Computed values

| formula | system | theory | remark | a-axis high-frequency permittivity ε∞ | high-frequency dielectric constant along b | c-axis electronic dielectric constant |
|---|---|---|---|---|---|---|
| BaTiO3 perovskite with 2 Ba→K and 2 Ti→Ta substitutions per 8 formula units | one fully relaxed SQS supercell, Cm symmetry, apc ≤ bpc ≤ cpc | DFT-LDA | the same calculation in PBEsol on the r2SCAN+rVV10 structure missed its lab check | 5.96 | 5.96 | 5.75 |
| perovskite BaZrO3 with 1 In and 1 Nb both substituting for Zr per 8 formula units | lowest-energy config. found, stress = 0, SG P-1, pseudocubic a ≤ b ≤ c | PBEsol on r2SCAN+rVV10 geometries | this method missed its lab check; its symmetry isn't settled | 4.97 | 4.97 | 4.95 |